DFT results

compound & symmetry & case & method & remark & surface energy [J/m2] & experiment \\
\hline
BaCa2RhO5 & Immm & (013) surface & DFT-r2SCAN & - & 1.21 & - \\
Pd$_6$Si & Cmcm, no. 63 & (1 1 0)-oriented surface & DFT-r2SCAN & - & 1.46 & - \\
Ag$_3$AsS$_4$ & Pmn2$_1$, no. 31 & (2 1 0)-oriented surface & r2SCAN+rVV10 & perhaps lowered by a distortion & 0.44 & - \\
AlOs$_3$Gd$_2$ & P6$_3$/mmc, no. 194 & (0001)-oriented surface & DFT-r2SCAN & - & 1.61 & - \\
ZnAlPS & R3m & (01-18) surface & DFT-PBEsol & - & 0.79 & - \\
Sc5Ge2 & C2/c & (20-1) surface & DFT-r2SCAN & - & 1.29 & - \\
Be2SnSiAs4 & I-4 & (121) surface & DFT-r2SCAN & - & 0.92 & - \\
8H hexagonal perovskite TaCrBa$_2$O$_6$ & - & (11-20)-oriented surface & r2SCAN+U & may be polar & 2.25 & - \\
InCu$_3$Te$_4$ & P-4m2, no. 115 & (1 1 0)-oriented surface & r2SCAN+rVV10 & - & 0.50 & - \\
Al2Te2O5(TeO3)2 & P1 & (011) surface & DFT-r2SCAN & may be polar & 0.40 & - \\
Ti5CuSb3 & P63/mcm & (11-22) surface & DFT-r2SCAN & - & 1.45 & - \\
V5S8 & C2/m & (11-1) surface & r2SCAN+rVV10 & - & 0.65 & - \\
Ta2Fe3Ge & R-3m & (01-15) surface & DFT-r2SCAN & - & 2.61 & - \\
Zr$_3$P & P4$_2$/n, no. 86 & (1 0 1)-oriented surface & DFT-r2SCAN & - & 1.88 & - \\
CdMg$_2$SeS$_2$ & Cmc2$_1$, no. 36 & (3 1 0)-oriented surface & r2SCAN+rVV10 & - & 0.61 & - \\
BiBa$_4$SbO & I4mm, no. 107 & (0 0 1)-oriented surface & r2SCAN+rVV10 & - & 0.44 & - \\
ZnLa$_6$Si$_2$ & Immm, no. 71 & (1 0 0)-oriented surface & DFT-r2SCAN & - & 0.90 & - \\
Fe8In2Sn & C2/m & (112) surface & DFT-r2SCAN & - & 1.49 & - \\
Ag$_3$GeTe$_4$ & Pm-3m, no. 221 & (3 1 0)-oriented surface & r2SCAN+rVV10 & - & 0.54 & - \\
Sr$_3$Ba$_3$Sb$_2$N$_2$ & P6$_3$/mmc, no. 194 & (10-10)-oriented surface & r2SCAN+rVV10 & - & 0.72 & - \\
SnHgCuAgTe$_4$ & I-4, no. 82 & (1 2 3)-oriented surface & DFT-r2SCAN & - & 0.33 & - \\
pyrite-type PdN$_2$ & - & (2 1 1)-oriented surface & DFT-r2SCAN & - & 0.07 & - \\
fcc Pd & - & (1 0 0)-oriented surface & DFT-r2SCAN & - & 1.75 & Pd (fcc, Fm-3m): mean surface energy = 2.1 J/m² \\
Al$_2$PrSi$_2$ & P-3m1, no. 164 & (10-13)-oriented surface & DFT-r2SCAN & - & 0.92 & - \\